Simulation summary

gas-phase silylation reaction Si(OCH<sub>3</sub>)<sub>4</sub> + Si<sub>2</sub>H<sub>6</sub> → CH<sub>3</sub>OSi(OCH<sub>3</sub>)(SiH<sub>3</sub>)OCH<sub>3</sub> + SiH<sub>3</sub>OCH<sub>3</sub>
functional: transition-state theory with Eckart tunneling on r2SCAN-D4//ωB97X-D3(BJ)
remark: not checked against measurements
log10 of the bimolecular rate constant in cm³/(molecule·s) at 100 °C (high-pressure limit): -40.8
log10 of the bimolecular rate constant in cm³/(molecule·s) at 200 °C (high-pressure limit): -35.4
log10 of the bimolecular rate constant in cm³/(molecule·s) at 300 °C (high-pressure limit): -31.8
log10 of the bimolecular rate constant in cm³/(molecule·s) at 400 °C (high-pressure limit): -29.3

the gas-phase protolysis TiF4 + N2H4 → Ti(NH2NH)F3 + HF
functional: transition-state theory with Eckart tunneling on r2SCAN-D4//ωB97X-D3(BJ)
remark: the same calculation in ωB97M-V missed its lab check on rates
log10 of the bimolecular rate constant in cm³/(molecule·s) at 100 °C (high-pressure limit): -17.8
log10 of the bimolecular rate constant in cm³/(molecule·s) at 200 °C (high-pressure limit): -17.0
log10 of the bimolecular rate constant in cm³/(molecule·s) at 300 °C (high-pressure limit): -16.4
log10 of the bimolecular rate constant in cm³/(molecule·s) at 400 °C (high-pressure limit): -15.9

gas-phase oxidative addition of H<sub>2</sub>O to RhCl(CO) to form RhH(OH)Cl(CO)
functional: transition-state theory with Eckart tunneling on r2SCAN-D4//ωB97X-D3(BJ)
remark: the same calculation in ωB97M-V missed its lab check on rates; needs a change of spin, so may be far slower; may be far slower at low pressure
log₁₀ k<sub>∞</sub> at 100 °C (singlet PES, k<sub>∞</sub> in cm³ molec⁻¹ s⁻¹): -13.2
log₁₀ k<sub>∞</sub> at 200 °C (singlet PES, k<sub>∞</sub> in cm³ molec⁻¹ s⁻¹): -13.1
log₁₀ k<sub>∞</sub> at 300 °C (singlet PES, k<sub>∞</sub> in cm³ molec⁻¹ s⁻¹): -12.9
log₁₀ k<sub>∞</sub> at 400 °C (singlet PES, k<sub>∞</sub> in cm³ molec⁻¹ s⁻¹): -12.8

gas-phase reaction CH3CH2OH + cyclo[OSiH2OSiH2] → CH3CH2OSiH2OSiH2OH, second reactant: a molecular model of a siloxane ring of two Si; surface modeled: silica
functional: transition-state theory with Eckart tunneling on ωB97M-V//ωB97X-D3(BJ)
remark: not checked against measurements
log10 of the bimolecular rate constant in cm³/(molecule·s) at 100 °C (high-pressure limit): -17.8
log10 of the bimolecular rate constant in cm³/(molecule·s) at 200 °C (high-pressure limit): -17.1
log10 of the bimolecular rate constant in cm³/(molecule·s) at 300 °C (high-pressure limit): -16.6
log10 of the bimolecular rate constant in cm³/(molecule·s) at 400 °C (high-pressure limit): -16.3

gas-phase reaction Hf(CH3O)(MeCp)2(CH3) + cyclo[OSiH2OSiH2] → Hf(OSiH2OSiH2OCH3)(MeCp)2(CH3), second reactant: a molecular model of a siloxane ring of two Si; surface modeled: silica
functional: transition-state theory with Eckart tunneling on ωB97M-V//ωB97X-D3(BJ)
remark: not checked against measurements; in ωB97M-V at 300 °C it's limited by collisions, so only an upper bound; overstated, as the saddle lies below the reactants
log10 of the bimolecular rate constant in cm³/(molecule·s) at 100 °C (high-pressure limit): -9.6
log10 of the bimolecular rate constant in cm³/(molecule·s) at 200 °C (high-pressure limit): -9.5
log10 of the bimolecular rate constant in cm³/(molecule·s) at 300 °C (high-pressure limit): -9.5
log10 of the bimolecular rate constant in cm³/(molecule·s) at 400 °C (high-pressure limit): -9.7

bimolecular gas-phase abstraction step SiH<sub>3</sub> + NbF<sub>5</sub> → SiH<sub>3</sub>F + NbF<sub>4</sub>
functional: transition-state theory with Eckart tunneling on PBE0-D3(BJ)//ωB97X-D3(BJ)
remark: not checked against measurements; overstated, as the saddle lies below the reactants
log10 of the bimolecular rate constant in cm³/(molecule·s) at 100 °C (high-pressure limit): -13.4
log10 of the bimolecular rate constant in cm³/(molecule·s) at 200 °C (high-pressure limit): -13.3
log10 of the bimolecular rate constant in cm³/(molecule·s) at 300 °C (high-pressure limit): -13.3
log10 of the bimolecular rate constant in cm³/(molecule·s) at 400 °C (high-pressure limit): -13.2

gas-phase oxidative addition of HCl to CuI to form CuHClI
functional: transition-state theory with Eckart tunneling on ωB97M-V//ωB97X-D3(BJ)
remark: this method missed its lab check on rates; needs a change of spin, so may be far slower; may be far slower at low pressure; a path in another spin may be far faster
log₁₀ k<sub>∞</sub> at 100 °C (triplet PES, k<sub>∞</sub> in cm³ molec⁻¹ s⁻¹): -46.7
log₁₀ k<sub>∞</sub> at 200 °C (triplet PES, k<sub>∞</sub> in cm³ molec⁻¹ s⁻¹): -39.1
log₁₀ k<sub>∞</sub> at 300 °C (triplet PES, k<sub>∞</sub> in cm³ molec⁻¹ s⁻¹): -34.2
log₁₀ k<sub>∞</sub> at 400 °C (triplet PES, k<sub>∞</sub> in cm³ molec⁻¹ s⁻¹): -30.7

gas-phase reaction SiCl3(CH2CH2CH3) + SiH3NHSiH3 → SiCl2(N(SiH3)2)(CH2CH2CH3) + HCl, second reactant: a molecular model of an imide bridge; surface modeled: silicon nitride
functional: transition-state theory with Eckart tunneling on ωB97M-V//ωB97X-D3(BJ)
remark: not checked against measurements; part of the path wasn't followed, so the barrier may be higher
log10 of the bimolecular rate constant in cm³/(molecule·s) at 100 °C (high-pressure limit): -27.0
log10 of the bimolecular rate constant in cm³/(molecule·s) at 200 °C (high-pressure limit): -24.8
log10 of the bimolecular rate constant in cm³/(molecule·s) at 300 °C (high-pressure limit): -23.3
log10 of the bimolecular rate constant in cm³/(molecule·s) at 400 °C (high-pressure limit): -22.2

gas-phase ligand exchange Cu(P(CH3)3)(acac) + AlH3 → CuH(P(CH3)3) + AlH2(acac), acac: acetylacetonate
functional: transition-state theory with Eckart tunneling on ωB97M-V//ωB97X-D3(BJ)
remark: not checked against measurements; in ωB97M-V at 300 °C it's limited by collisions, so only an upper bound; overstated, as the saddle lies below the reactants
log10 of the bimolecular rate constant in cm³/(molecule·s) at 100 °C (high-pressure limit): -9.4
log10 of the bimolecular rate constant in cm³/(molecule·s) at 200 °C (high-pressure limit): -9.3
log10 of the bimolecular rate constant in cm³/(molecule·s) at 300 °C (high-pressure limit): -9.3
log10 of the bimolecular rate constant in cm³/(molecule·s) at 400 °C (high-pressure limit): -9.2

exchange reaction SiH<sub>3</sub>N(CH<sub>3</sub>)<sub>2</sub>(g) + SiCl<sub>4</sub>(g) → SiH<sub>2</sub>ClN(CH<sub>3</sub>)<sub>2</sub>(g) + SiHCl<sub>3</sub>(g)
functional: transition-state theory with Eckart tunneling on ωB97M-V//ωB97X-D3(BJ)
remark: not checked against measurements
log10 of the bimolecular rate constant in cm³/(molecule·s) at 100 °C (high-pressure limit): -35.2
log10 of the bimolecular rate constant in cm³/(molecule·s) at 200 °C (high-pressure limit): -31.0
log10 of the bimolecular rate constant in cm³/(molecule·s) at 300 °C (high-pressure limit): -28.2
log10 of the bimolecular rate constant in cm³/(molecule·s) at 400 °C (high-pressure limit): -26.3

the gas-phase ligand exchange WH2Cp2 + Al(CH3)2Cl → WHCp2Cl + AlH(CH3)2
functional: transition-state theory with Eckart tunneling on ωB97M-V//ωB97X-D3(BJ)
remark: not checked against measurements
log10 of the bimolecular rate constant in cm³/(molecule·s) at 100 °C (high-pressure limit): -30.4
log10 of the bimolecular rate constant in cm³/(molecule·s) at 200 °C (high-pressure limit): -27.3
log10 of the bimolecular rate constant in cm³/(molecule·s) at 300 °C (high-pressure limit): -25.3
log10 of the bimolecular rate constant in cm³/(molecule·s) at 400 °C (high-pressure limit): -23.8

gas-phase reaction ScCl<sub>3</sub> + HCOOH → Sc(HCOO)Cl<sub>2</sub> + HCl
functional: transition-state theory with Eckart tunneling on CCSD(T)//ωB97X-D3(BJ)
remark: the same calculation in ωB97M-V missed its lab check on rates; in ωB97M-V at 300 °C it's limited by collisions, so only an upper bound; overstated, as the saddle lies below the reactants; its basis overbinds saddles with such heavy atoms, so the barrier is probably too low
log10 of the bimolecular rate constant in cm³/(molecule·s) at 100 °C (high-pressure limit): -9.4
log10 of the bimolecular rate constant in cm³/(molecule·s) at 200 °C (high-pressure limit): -9.4
log10 of the bimolecular rate constant in cm³/(molecule·s) at 300 °C (high-pressure limit): -9.3
log10 of the bimolecular rate constant in cm³/(molecule·s) at 400 °C (high-pressure limit): -9.4